Relaxed structures from a DFT study of interstitial H in amorphous In-W-Zn oxide (In:W:Zn = 3:1:2)

They can include metastable forms and reference structures, such as a clean host or a free molecule. Learned potentials proposed many of the starting structures, and made any amorphous part.

A periodic cell (HIn30O95W10Zn20, charge +1), relaxed in HSE06:
156
Lattice="12.6361 0 0 0 12.6361 0 0 0 12.6361" pbc="T T T"
Zn 11.723 0.875 0.207
O 3.016 6.923 0.177
W 12.401 10.361 0.307
In 2.656 0.089 0.382
O 9.708 5.457 0.44
O 1.023 9.06 0.433
O 10.954 11.673 0.459
O 10.059 1.808 0.674
O 4.583 4.303 0.741
In 5.006 6.568 0.729
Zn 11.713 5.934 0.831
O 0.745 1.432 1.062
O 3.854 1.692 1.06
O 6.096 8.701 1.146
O 11.288 8.862 1.068
In 8.868 12.208 1.077
O 1.04 5.377 1.326
O 6.969 5.89 1.422
In 9.291 8.957 1.373
O 6.454 12.004 1.65
In 0.822 3.364 1.707
O 3.431 9.511 1.739
O 6.223 2.47 1.98
W 4.438 3.049 2.015
In 5.215 10.432 2.076
Zn 2.347 6.746 2.151
O 0.026 10.78 2.304
Zn 7.039 4.202 2.431
O 2.433 12.098 2.352
Zn 0.613 0.209 2.563
O 9.234 10.691 2.599
O 11.291 6.286 2.693
O 4.313 6.802 2.733
Zn 12.103 8.058 2.743
O 8.602 0.77 2.773
In 10.014 2.262 2.76
O 2.759 3.488 2.77
In 6.715 7.742 2.917
O 8.76 7.734 2.892
In 1.91 10.026 3.035
O 11.89 3.289 3.133
O 8.792 4.016 3.117
Zn 9.347 5.953 3.199
O 11.421 0.505 3.252
In 6.623 0.79 3.316
O 1.354 7.963 3.354
O 5.243 4.225 3.553
In 10.991 11.18 3.698
O 6.44 9.687 3.777
O 4.605 1.566 3.859
O 4.574 11.303 3.943
O 1.394 1.473 4.149
O 11.397 9.178 4.193
In 3.062 0.131 4.251
Zn 8.177 10.552 4.271
In 11.722 5.007 4.355
O 1.08 5.144 4.567
In 4.747 6.051 4.651
O 6.627 6.876 4.748
In 2.025 3.352 4.815
O 1.827 11.075 4.802
O 6.955 12.001 4.927
In 12.132 1.407 5.053
O 7.266 2.21 5.132
O 10.252 2.33 5.139
O 9.852 5.381 5.078
Zn 1.42 6.985 5.148
Zn 8.698 3.678 5.222
In 5.379 3.014 5.363
W 5.464 10.484 5.41
O 9.745 10.54 5.442
O 4.3 9.164 5.604
H 9.843 1.701 5.828
O 12.202 7.513 5.92
O 11.943 12.181 5.895
O 3.189 6.66 5.951
W 10.906 8.751 5.953
O 3.498 3.361 6.146
O 5.571 4.909 6.345
Zn 7.355 7.706 6.306
O 9.395 7.877 6.341
O 6.875 9.65 6.34
O 0.558 2.628 6.464
O 2.627 0.352 6.56
In 7.403 0.558 6.572
O 4.843 11.678 6.603
In 1.017 11.283 6.693
O 11.821 4.873 6.861
Zn 10.279 11.794 6.891
O 9.392 0.888 7.044
Zn 9.955 5.565 7.03
O 5.492 1.5 7.132
O 8.599 4.099 7.277
O 11.415 9.788 7.295
In 3.474 8.404 7.391
In 3.794 5.048 7.545
O 1.851 9.605 7.604
W 3.977 0.676 7.684
W 0.199 3.788 7.815
Zn 6.924 4.931 7.808
O 1.735 4.67 7.855
O 7.041 6.938 8.124
O 7.246 11.891 8.169
Zn 9.378 2.543 8.276
Zn 6.908 10.005 8.362
O 3.275 2.12 8.597
O 11.36 2.743 8.592
O 5.094 9.234 8.635
O 10.366 6.538 8.66
O 3.662 6.814 8.674
O 0.43 11.708 8.704
O 5.433 4.758 9.106
O 4.028 12.242 9.055
Zn 8.623 7.262 9.249
O 0.244 7.789 9.314
O 0.986 2.828 9.515
In 0.88 9.844 9.477
O 12.215 4.896 9.605
In 5.42 7.204 9.642
O 9.891 11.657 9.639
Zn 11.652 12.444 9.672
O 8.33 1.925 9.787
O 8.064 9.064 9.812
W 11.675 6.748 10.017
In 7.969 12.524 9.968
In 4.473 10.553 10.249
W 2.791 2.636 10.386
W 11.884 3.135 10.598
O 8.424 5.824 10.604
O 2.566 9.776 10.591
In 9.858 9.885 10.693
O 4.553 2.449 10.844
O 10.507 7.86 10.8
O 6.452 11.152 10.815
O 11.724 1.309 10.875
O 10.236 3.653 10.92
In 5.687 4.136 11.05
O 2.619 4.274 11.066
O 11.955 10.119 11.088
O 2.182 1.334 11.344
O 4.993 8.659 11.282
O 5.976 6.165 11.53
O 12.432 6.35 11.689
In 8.741 2.392 11.795
In 6.93 9.271 11.796
O 7.816 0.502 12.08
O 0.045 3.572 12.111
Zn 1.669 5.644 12.095
O 7.422 3.954 12.223
W 8.154 5.838 12.347
O 4.21 11.565 12.269
In 3.035 8.983 12.414
Zn 5.987 12.38 12.401
O 8.214 7.658 12.517
O 8.699 10.276 12.457
O 0.96 11.616 12.513

A periodic cell (HIn30O95W10Zn20, charge +1), relaxed in r2SCAN:
156
Lattice="12.6361 0 0 0 12.6361 0 0 0 12.6361" pbc="T T T"
O 2.995 6.996 0.037
O 4.156 11.329 0.087
Zn 11.739 0.782 0.315
W 12.371 10.268 0.304
O 9.573 5.424 0.395
O 1.153 9.177 0.386
In 2.538 0.005 0.511
In 4.843 6.133 0.477
O 10.965 11.617 0.634
O 9.984 1.571 0.673
O 4.312 4.136 0.859
O 3.96 1.459 1.043
Zn 11.552 5.424 1.009
O 11.254 8.865 1.019
In 8.758 12.206 1.048
O 0.788 1.378 1.125
O 6.188 9.06 1.055
In 9.18 8.88 1.213
O 6.827 5.885 1.281
O 1.17 5.434 1.353
In 0.963 3.39 1.613
O 6.505 12.117 1.667
O 6.244 2.447 1.998
Zn 2.428 6.91 2.035
O 3.434 9.349 1.965
W 4.406 2.843 2.08
In 5.111 10.603 2.055
O 0.108 10.741 2.239
O 11.635 3.661 2.265
Zn 6.97 4.252 2.405
O 4.41 6.776 2.548
O 9.088 10.591 2.498
O 2.362 12.079 2.507
Zn 12.108 7.902 2.632
In 10.012 2.307 2.708
O 11.134 6.291 2.712
In 6.479 7.801 2.709
Zn 0.594 0.315 2.757
O 8.562 7.741 2.756
O 8.701 0.706 2.863
O 2.71 3.178 2.878
O 8.716 4.06 3.077
In 1.89 9.991 3.176
Zn 9.175 6.04 3.262
O 1.315 7.898 3.319
In 10.925 11.1 3.293
In 6.702 0.819 3.366
O 11.415 0.447 3.452
O 5.208 4.189 3.521
O 6.35 9.747 3.751
O 4.613 1.525 3.889
O 11.393 9.131 4.032
O 4.512 11.372 3.996
In 11.501 4.765 4.207
Zn 8.106 10.572 4.193
In 2.978 0.133 4.407
O 1.189 1.373 4.364
O 0.883 4.919 4.473
In 4.734 6.043 4.527
O 6.589 6.951 4.611
O 10.623 2.84 4.764
In 1.911 3.231 4.936
O 1.638 11.072 4.933
Zn 1.346 6.741 4.981
O 6.97 12.017 4.965
O 7.338 2.224 5.122
O 9.72 5.481 5.081
Zn 8.784 3.638 5.227
O 9.857 10.643 5.237
In 5.406 3.001 5.333
In 11.857 1.314 5.38
W 5.441 10.487 5.401
O 4.282 9.133 5.537
O 3.11 6.56 5.814
O 12.207 7.326 5.776
W 11.049 8.679 5.799
H 10.062 11.321 5.901
Zn 7.409 7.727 6.145
O 3.497 3.242 6.158
O 5.532 4.939 6.203
O 9.454 8.005 6.289
O 6.933 9.668 6.26
O 2.617 0.38 6.62
In 7.539 0.593 6.58
O 0.515 2.563 6.625
O 4.809 11.669 6.636
O 11.777 12.374 6.633
O 11.742 4.83 6.889
In 0.886 11.214 6.86
Zn 9.954 5.675 6.99
O 5.549 1.51 7.11
O 11.741 9.71 7.06
O 8.614 4.183 7.248
O 9.366 1.126 7.334
In 3.436 8.287 7.257
In 3.766 4.96 7.462
Zn 6.947 5.054 7.543
W 4.016 0.72 7.686
O 1.937 9.592 7.723
O 1.694 4.704 7.842
W 0.147 3.819 7.884
O 7.101 6.991 8.007
Zn 6.987 9.968 8.236
O 7.154 11.906 8.155
Zn 10.68 12.559 8.191
Zn 9.257 2.759 8.398
O 5.138 9.141 8.435
O 3.352 2.221 8.611
O 3.667 6.735 8.581
O 11.302 2.721 8.705
O 10.369 6.534 8.674
O 5.5 4.701 8.85
O 0.483 11.642 8.958
O 4.031 12.324 9.111
Zn 8.623 7.279 9.239
O 0.283 7.689 9.49
O 1.019 2.768 9.552
In 5.444 7.078 9.555
In 0.927 9.694 9.581
O 12.203 4.871 9.665
O 8.063 9.134 9.713
O 9.753 11.892 9.72
In 7.757 0.01 9.947
O 7.863 2.265 9.859
In 4.472 10.409 9.945
W 11.601 6.712 10.132
W 2.87 2.663 10.411
Zn 0.723 0.011 10.505
In 6.274 3.779 10.47
O 8.37 5.702 10.481
W 11.92 3.057 10.647
In 9.849 10.02 10.579
O 2.618 9.931 10.693
O 10.411 7.917 10.769
O 6.231 11.246 10.812
O 4.619 2.515 10.854
O 11.912 1.253 11
O 10.242 3.494 11.035
O 2.596 4.288 11.079
O 5.025 8.597 11.126
O 11.915 10.021 11.118
O 2.263 1.207 11.281
O 5.948 5.918 11.336
In 6.888 9.363 11.708
O 12.207 6.257 11.835
In 8.704 2.362 11.906
O 7.685 0.52 12.025
O 0.15 3.612 12.112
Zn 1.554 5.694 12.091
O 7.382 3.896 12.26
W 8.041 5.811 12.252
O 8.103 7.647 12.349
O 8.703 10.329 12.349
O 0.84 11.734 12.281
In 3.283 9.12 12.502
Zn 5.844 12.384 12.453

A periodic cell (HIn30O95W10Zn20, charge +1), relaxed in HSE06:
156
Lattice="12.6361 0 0 0 12.6361 0 0 0 12.6361" pbc="T T T"
O 3.015 7 0.046
O 4.15 11.342 0.1
Zn 11.734 0.791 0.301
W 12.374 10.267 0.296
O 9.546 5.404 0.366
O 1.147 9.189 0.356
In 2.531 0 0.524
In 4.845 6.113 0.489
O 10.976 11.622 0.648
O 9.979 1.588 0.672
O 4.309 4.133 0.895
Zn 11.537 5.394 0.982
O 11.252 8.88 1.007
O 0.783 1.387 1.127
O 3.914 1.481 1.073
O 6.186 9.072 1.066
In 8.765 12.21 1.052
In 9.188 8.882 1.216
O 1.182 5.416 1.342
O 6.824 5.868 1.269
In 0.965 3.388 1.602
O 6.501 12.119 1.682
O 6.216 2.441 2.011
Zn 2.439 6.902 2.039
O 3.425 9.374 1.96
W 4.385 2.843 2.107
In 5.111 10.607 2.063
O 0.117 10.717 2.227
O 11.643 3.641 2.266
Zn 6.965 4.238 2.403
O 9.098 10.598 2.489
O 2.348 12.082 2.518
O 4.427 6.779 2.55
Zn 12.113 7.891 2.626
In 10.008 2.306 2.707
O 11.143 6.274 2.681
O 8.553 7.728 2.727
In 6.481 7.815 2.711
Zn 0.595 0.339 2.765
O 8.691 0.72 2.846
O 2.694 3.191 2.89
O 8.713 4.049 3.084
In 1.885 9.994 3.179
Zn 9.193 6.039 3.262
O 1.323 7.899 3.312
In 10.94 11.089 3.26
In 6.701 0.83 3.367
O 11.423 0.421 3.472
O 5.196 4.187 3.531
O 6.356 9.76 3.755
O 4.595 1.532 3.894
O 11.375 9.122 4.01
O 4.513 11.371 4
In 11.51 4.746 4.171
Zn 8.115 10.603 4.184
In 2.974 0.122 4.408
O 1.2 1.376 4.383
O 0.872 4.914 4.495
In 4.747 6.044 4.526
O 6.579 6.972 4.607
O 10.636 2.82 4.752
In 1.908 3.234 4.944
O 1.634 11.063 4.939
Zn 1.349 6.739 4.987
O 6.972 12.032 4.963
O 7.311 2.221 5.131
O 9.764 5.467 5.069
Zn 8.797 3.625 5.228
O 9.877 10.646 5.217
In 5.39 3.004 5.337
In 11.876 1.31 5.379
W 5.453 10.497 5.398
O 4.306 9.151 5.558
O 3.13 6.576 5.805
O 12.206 7.358 5.764
W 11.043 8.689 5.776
H 10.111 11.32 5.87
Zn 7.398 7.748 6.148
O 3.493 3.283 6.151
O 5.539 4.938 6.197
O 9.462 8.012 6.267
O 6.938 9.691 6.261
O 2.646 0.37 6.611
In 7.505 0.597 6.589
O 0.506 2.586 6.624
O 4.832 11.67 6.625
O 11.783 12.391 6.65
O 11.792 4.868 6.933
In 0.869 11.186 6.859
Zn 9.983 5.659 6.984
O 11.726 9.723 7.026
O 5.525 1.511 7.122
O 8.618 4.194 7.24
O 9.319 1.137 7.342
In 3.452 8.3 7.261
In 3.777 4.983 7.448
Zn 6.947 5.068 7.544
W 4.015 0.701 7.695
O 1.918 9.553 7.703
W 0.168 3.825 7.899
O 1.723 4.682 7.88
O 7.097 7.003 8.013
Zn 6.985 9.981 8.246
O 7.143 11.923 8.172
Zn 10.627 12.567 8.167
Zn 9.242 2.769 8.406
O 5.138 9.148 8.452
O 3.322 2.169 8.618
O 3.695 6.746 8.565
O 11.314 2.738 8.693
O 10.374 6.529 8.686
O 5.505 4.706 8.853
O 0.545 11.606 8.957
O 4.04 12.285 9.093
Zn 8.627 7.29 9.235
O 0.278 7.694 9.497
O 1.008 2.769 9.563
In 5.449 7.08 9.564
In 0.967 9.677 9.581
O 12.2 4.867 9.678
O 8.074 9.143 9.725
O 9.736 11.875 9.709
O 7.84 2.251 9.871
In 7.759 0.008 9.956
In 4.492 10.401 9.967
W 11.602 6.719 10.129
W 2.854 2.654 10.413
Zn 0.704 -0.001 10.5
In 6.266 3.769 10.458
O 8.347 5.716 10.484
W 11.9 3.059 10.635
In 9.847 10.024 10.589
O 2.646 9.893 10.695
O 4.6 2.535 10.827
O 10.43 7.924 10.76
O 6.24 11.238 10.83
O 11.912 1.259 10.98
O 10.214 3.456 10.989
O 2.565 4.253 11.108
O 5.048 8.595 11.135
O 11.91 10.039 11.124
O 2.271 1.213 11.289
O 5.939 5.921 11.345
In 6.899 9.356 11.722
O 12.206 6.262 11.819
In 8.688 2.36 11.912
O 7.708 0.506 12.03
O 0.076 3.611 12.118
Zn 1.561 5.713 12.092
O 7.371 3.892 12.233
W 8.021 5.812 12.243
O 0.838 11.739 12.288
O 8.102 7.638 12.361
O 8.71 10.318 12.357
In 3.293 9.115 12.512
Zn 5.856 12.369 12.466

A periodic cell (HIn30O95W10Zn20, charge +1), relaxed in r2SCAN:
156
Lattice="12.6361 0 0 0 12.6361 0 0 0 12.6361" pbc="T T T"
O 2.952 6.905 0.048
Zn 11.784 0.773 0.299
In 2.582 0.037 0.418
O 9.602 5.403 0.375
O 0.988 8.985 0.401
W 12.352 10.303 0.35
In 4.844 6.172 0.511
O 10.946 11.637 0.486
O 10.07 1.641 0.667
O 4.283 4.174 0.865
Zn 11.607 5.424 1.036
O 11.181 8.892 1.049
O 0.801 1.339 1.113
O 3.897 1.504 1.134
In 8.866 12.226 1.105
O 6.411 9.089 1.156
O 1.151 5.331 1.3
O 6.837 5.912 1.297
In 9.135 8.982 1.348
O 6.489 12.111 1.616
In 0.977 3.309 1.673
O 3.461 9.472 1.777
O 6.213 2.46 2.005
In 5.193 10.564 2.038
W 4.394 2.901 2.112
Zn 2.325 6.789 2.051
O 11.669 3.673 2.287
O 0.021 10.721 2.317
Zn 6.979 4.238 2.398
O 2.371 12.065 2.425
O 4.362 6.817 2.553
O 9.229 10.703 2.617
Zn 0.563 0.258 2.739
In 10.037 2.323 2.707
O 11.184 6.303 2.724
Zn 12.033 8.005 2.691
O 8.608 0.831 2.797
O 8.58 7.74 2.834
In 6.504 7.764 2.78
O 2.711 3.237 2.95
O 8.736 4.082 3.013
In 1.907 9.974 3.073
Zn 9.228 6.023 3.219
O 11.345 0.504 3.336
In 6.643 0.771 3.346
O 1.309 7.894 3.315
O 5.22 4.215 3.541
In 11.008 11.117 3.747
O 6.412 9.726 3.809
O 4.643 1.554 3.923
O 4.655 11.436 3.941
In 11.531 4.759 4.21
O 11.359 9.083 4.207
In 3.026 0.137 4.305
Zn 8.176 10.499 4.266
O 1.182 1.328 4.353
In 4.652 6.051 4.54
O 0.895 4.959 4.575
O 6.495 6.973 4.683
O 10.62 2.864 4.758
O 2.027 10.949 4.877
In 1.85 3.184 4.986
O 7.053 12.038 4.976
O 9.719 5.44 5.05
Zn 1.256 6.834 5.088
O 7.395 2.291 5.209
Zn 8.805 3.673 5.216
In 11.7 1.224 5.39
In 5.412 3.011 5.377
W 5.496 10.528 5.402
O 9.701 10.406 5.479
O 4.326 9.194 5.574
O 12.005 11.84 5.765
O 3.078 6.622 5.85
O 12.17 7.503 6
W 10.828 8.701 5.989
O 3.474 3.263 6.166
O 5.501 4.958 6.211
Zn 7.26 7.746 6.239
O 9.323 7.773 6.36
O 6.889 9.697 6.385
In 7.813 0.642 6.497
O 2.64 0.376 6.597
O 0.359 2.506 6.645
O 4.845 11.723 6.631
In 1.132 11.245 6.701
O 9.91 0.733 6.816
O 11.708 4.898 6.878
Zn 9.901 5.751 6.95
Zn 10.418 11.519 7.045
O 5.561 1.548 7.13
In 3.467 8.344 7.295
O 8.583 4.28 7.367
In 3.756 4.981 7.476
O 11.233 9.675 7.462
Zn 6.853 5.054 7.601
O 1.81 9.485 7.604
W 4.066 0.7 7.659
W 0.114 3.867 7.846
O 1.659 4.703 7.766
H 10.775 1.836 7.955
O 6.95 6.991 8.087
O 7.385 12.029 8.102
Zn 6.904 10.109 8.355
O 11.019 2.632 8.493
O 3.29 2.177 8.626
O 3.678 6.76 8.597
O 5.071 9.271 8.612
O 10.285 6.503 8.734
O 0.416 11.617 8.675
O 5.411 4.542 8.845
Zn 9.165 3.404 8.953
O 4.151 12.358 9.117
Zn 8.526 7.228 9.234
O 0.807 2.723 9.472
O 0.236 7.633 9.476
In 0.831 9.713 9.464
O 12.053 4.726 9.562
In 5.371 7.236 9.646
O 9.82 11.744 9.651
O 8.034 9.075 9.754
Zn 11.696 12.183 9.828
O 7.813 2.31 9.931
In 7.898 0.04 9.963
W 11.565 6.661 10.132
In 4.415 10.558 10.217
W 2.949 2.636 10.41
In 6.225 3.84 10.541
O 8.33 5.625 10.488
W 11.943 2.922 10.624
O 2.532 9.77 10.59
In 9.816 9.902 10.642
O 6.399 11.228 10.726
O 10.178 3.451 10.786
O 11.755 1.128 10.934
O 2.51 4.291 10.919
O 10.477 7.867 10.871
O 4.636 2.499 10.979
O 11.908 10.185 11.019
O 2.22 1.355 11.345
O 5.912 5.954 11.339
O 4.986 8.64 11.302
In 6.906 9.367 11.747
O 12.237 6.081 11.766
O 7.795 0.523 12.04
In 8.723 2.417 11.979
Zn 1.572 5.625 12.045
O 0.017 3.44 12.127
O 7.358 3.914 12.321
W 8.058 5.825 12.281
O 8.139 7.637 12.345
O 4.197 11.494 12.339
In 3.043 8.997 12.429
O 8.701 10.329 12.402
Zn 5.945 12.416 12.384
O 0.932 11.561 12.495

A periodic cell (HIn30O95W10Zn20, charge +1), relaxed in HSE06:
156
Lattice="12.6361 0 0 0 12.6361 0 0 0 12.6361" pbc="T T T"
O 2.966 6.912 0.058
Zn 11.777 0.789 0.281
W 12.359 10.317 0.339
In 2.581 0.043 0.426
O 9.574 5.399 0.358
O 0.993 9.015 0.392
In 4.846 6.158 0.519
O 10.951 11.64 0.488
O 10.058 1.653 0.66
O 4.285 4.173 0.901
Zn 11.599 5.401 1.019
O 11.195 8.909 1.046
O 0.792 1.354 1.116
In 8.875 12.228 1.098
O 3.866 1.528 1.156
O 6.372 9.068 1.163
O 1.158 5.314 1.29
O 6.831 5.893 1.286
In 9.164 8.979 1.357
O 6.455 12.098 1.633
In 0.98 3.308 1.678
O 3.454 9.511 1.764
O 6.19 2.45 2.016
W 4.382 2.901 2.136
Zn 2.338 6.776 2.054
In 5.205 10.539 2.086
O 11.672 3.657 2.283
O 0.028 10.725 2.312
Zn 6.978 4.22 2.392
O 2.37 12.076 2.428
O 4.377 6.809 2.558
O 9.232 10.708 2.603
Zn 0.564 0.271 2.741
In 10.031 2.314 2.703
O 11.195 6.289 2.704
Zn 12.049 7.993 2.677
O 8.59 0.837 2.769
O 8.577 7.723 2.801
In 6.513 7.76 2.781
O 2.701 3.244 2.962
O 8.733 4.068 3.023
In 1.9 9.981 3.062
Zn 9.246 6.016 3.22
O 11.339 0.496 3.34
In 6.635 0.766 3.339
O 1.323 7.896 3.302
O 5.212 4.204 3.555
In 11.016 11.11 3.715
O 6.41 9.72 3.821
O 4.634 1.55 3.926
O 4.655 11.426 3.968
In 11.537 4.74 4.182
O 11.357 9.079 4.181
Zn 8.172 10.514 4.247
In 3.023 0.123 4.305
O 1.193 1.332 4.365
In 4.671 6.046 4.543
O 0.882 4.942 4.587
O 10.63 2.849 4.74
O 6.498 6.978 4.679
O 2.025 10.936 4.868
In 1.854 3.183 4.994
O 9.756 5.424 5.043
O 7.051 12.044 4.971
Zn 1.273 6.82 5.076
O 7.385 2.281 5.241
Zn 8.817 3.66 5.217
In 11.716 1.224 5.377
In 5.406 3.001 5.384
O 9.716 10.404 5.433
W 5.502 10.536 5.424
O 4.35 9.203 5.61
O 12.036 11.85 5.743
O 3.098 6.626 5.841
O 12.172 7.516 5.975
W 10.832 8.695 5.954
O 3.472 3.281 6.163
O 5.507 4.947 6.205
Zn 7.261 7.762 6.24
O 9.337 7.773 6.329
O 6.902 9.717 6.39
In 7.826 0.625 6.493
O 2.651 0.346 6.599
O 0.352 2.523 6.646
O 4.862 11.718 6.637
In 1.133 11.221 6.693
O 9.915 0.724 6.801
O 11.738 4.915 6.919
Zn 9.919 5.742 6.946
Zn 10.44 11.515 6.966
O 5.522 1.541 7.136
In 3.475 8.35 7.305
O 8.584 4.29 7.365
O 11.23 9.674 7.407
In 3.771 4.99 7.466
Zn 6.85 5.065 7.606
O 1.828 9.489 7.617
W 4.047 0.699 7.673
O 1.676 4.69 7.785
W 0.133 3.868 7.856
H 10.803 1.845 7.956
O 6.949 7.002 8.096
O 7.401 12.05 8.116
Zn 6.903 10.124 8.374
O 11.028 2.641 8.49
O 3.257 2.144 8.633
O 3.713 6.763 8.58
O 5.07 9.281 8.633
O 10.29 6.507 8.743
O 0.389 11.583 8.664
O 5.413 4.516 8.835
Zn 9.151 3.379 8.938
O 4.157 12.339 9.104
Zn 8.527 7.241 9.242
O 0.803 2.735 9.477
O 0.223 7.65 9.477
In 0.853 9.717 9.476
O 12.049 4.726 9.568
In 5.375 7.262 9.654
O 9.804 11.754 9.743
O 8.041 9.084 9.779
Zn 11.684 12.183 9.824
O 7.806 2.296 9.938
In 7.892 0.035 9.984
W 11.563 6.677 10.127
In 4.417 10.567 10.236
W 2.92 2.643 10.408
In 6.209 3.838 10.535
O 8.312 5.637 10.494
W 11.925 2.939 10.617
O 2.542 9.757 10.599
In 9.808 9.907 10.679
O 6.406 11.219 10.743
O 10.164 3.435 10.78
O 11.767 1.149 10.91
O 2.494 4.287 10.92
O 10.486 7.875 10.866
O 4.606 2.522 10.954
O 11.911 10.179 11.036
O 5.897 5.96 11.338
O 4.991 8.652 11.304
O 2.215 1.38 11.362
O 12.235 6.091 11.747
In 6.903 9.364 11.769
In 8.707 2.414 11.976
Zn 1.575 5.64 12.044
O 7.793 0.52 12.057
O 12.612 3.447 12.12
O 7.348 3.911 12.296
W 8.039 5.827 12.274
O 4.173 11.539 12.291
O 8.125 7.628 12.354
In 3.052 8.993 12.434
O 8.694 10.312 12.431
Zn 5.934 12.411 12.401
O 0.922 11.58 12.507

A periodic cell (HIn30O95W10Zn20, charge -1), relaxed in r2SCAN:
156
Lattice="12.6361 0 0 0 12.6361 0 0 0 12.6361" pbc="T T T"
O 4.183 11.33 0.017
O 3.011 6.989 0.06
O 1.05 9.054 0.19
Zn 11.755 0.811 0.256
W 12.412 10.323 0.279
O 9.662 5.42 0.379
O 10.926 11.659 0.429
In 2.58 0.017 0.452
In 4.891 6.225 0.524
O 10.045 1.697 0.644
O 4.401 4.179 0.844
O 6.035 8.927 1.005
In 8.849 12.192 0.993
O 0.77 1.371 1.103
O 3.922 1.506 1.075
Zn 11.625 5.46 1.056
O 11.283 8.882 1.058
In 9.245 8.886 1.224
O 1.161 5.384 1.332
O 6.869 5.934 1.347
In 0.954 3.353 1.615
O 6.511 12.064 1.584
O 3.328 9.376 1.89
O 6.254 2.423 1.984
Zn 2.425 6.892 2.045
In 5.068 10.566 1.992
W 4.43 2.887 2.072
O 0.067 10.788 2.166
O 11.667 3.663 2.342
Zn 6.999 4.223 2.356
O 9.127 10.631 2.465
O 2.36 12.075 2.456
O 4.395 6.774 2.579
Zn 0.571 0.244 2.688
In 10.013 2.327 2.704
O 11.149 6.312 2.748
In 6.514 7.781 2.718
Zn 12.07 7.967 2.722
O 8.676 0.746 2.759
O 8.607 7.776 2.796
O 2.741 3.27 2.859
O 8.733 4.063 3.045
In 1.827 9.987 3.179
In 6.693 0.757 3.304
Zn 9.184 6.033 3.26
O 1.341 7.881 3.3
O 11.404 0.404 3.417
O 5.243 4.17 3.532
In 10.898 11.052 3.481
O 6.319 9.708 3.663
O 4.629 1.516 3.874
O 4.458 11.321 3.927
O 1.223 1.429 4.246
O 11.771 9.286 4.154
Zn 8.086 10.434 4.176
In 11.511 4.773 4.253
In 2.98 0.14 4.355
O 0.895 4.954 4.473
In 4.737 6.024 4.539
O 6.606 6.907 4.611
O 10.615 2.804 4.792
In 1.958 3.277 4.901
O 1.609 11.124 4.892
O 6.891 11.947 4.868
Zn 1.265 6.798 5.016
O 9.691 5.423 5.071
O 9.737 10.152 5.15
O 7.383 2.192 5.155
In 11.963 1.32 5.288
In 5.439 2.958 5.341
Zn 8.793 3.621 5.281
W 5.405 10.465 5.349
O 4.256 9.08 5.448
O 12.102 7.381 5.687
O 3.084 6.514 5.796
W 10.91 8.76 5.84
Zn 7.423 7.691 6.145
H 9.28 12.365 6.052
O 3.518 3.208 6.162
O 5.534 4.902 6.216
O 6.876 9.614 6.212
O 9.428 7.827 6.422
In 7.603 0.483 6.531
O 0.542 2.657 6.516
O 2.624 0.401 6.56
O 4.762 11.608 6.578
O 11.813 12.407 6.552
In 0.834 11.154 6.814
O 11.775 4.946 6.859
Zn 9.954 5.78 6.966
O 5.537 1.443 7.081
In 3.441 8.269 7.2
O 11.619 9.675 7.175
O 8.637 4.251 7.318
In 3.75 4.949 7.466
Zn 10.167 12.351 7.547
Zn 6.918 5.019 7.587
O 1.866 9.482 7.607
W 3.977 0.745 7.679
W 0.118 3.848 7.829
O 1.713 4.672 7.914
O 7.051 6.966 8.013
O 8.923 1.184 8.112
O 7.11 11.803 8.137
Zn 6.964 9.899 8.213
O 5.11 9.118 8.399
O 11.357 2.727 8.534
O 3.312 2.19 8.64
O 3.618 6.744 8.561
Zn 9.166 3 8.704
O 10.357 6.521 8.744
O 5.445 4.752 8.891
O 0.612 11.581 8.869
O 4.038 12.292 9.059
Zn 8.59 7.198 9.213
O 0.947 2.761 9.549
In 5.401 7.07 9.534
O 0.305 7.658 9.505
In 0.972 9.665 9.531
O 9.914 11.678 9.469
O 12.163 4.849 9.667
O 8.03 9.03 9.709
In 7.887 0.146 9.757
In 4.514 10.415 9.923
Zn 11.813 12.109 9.937
O 7.584 2.433 10.049
W 11.631 6.674 10.155
W 2.812 2.695 10.451
W 11.898 2.934 10.54
O 8.367 5.67 10.525
O 10.106 3.336 10.63
In 6.162 3.88 10.604
O 2.665 9.859 10.616
In 9.801 9.882 10.556
O 6.291 11.195 10.763
O 11.794 1.135 10.906
O 4.553 2.59 10.909
O 10.466 7.872 10.863
O 11.883 10.199 10.984
O 2.47 4.311 11.123
O 5.021 8.564 11.085
O 2.243 1.369 11.425
O 5.948 5.936 11.372
In 6.872 9.307 11.711
O 7.87 0.438 11.899
In 8.676 2.404 11.921
O 12.255 6.222 11.855
O 12.508 3.501 12.102
Zn 1.566 5.761 12.093
W 8.098 5.798 12.299
O 8.688 10.261 12.328
O 7.398 3.952 12.43
O 8.12 7.632 12.404
O 0.911 11.649 12.384
Zn 5.973 12.287 12.357
In 3.22 9.107 12.453
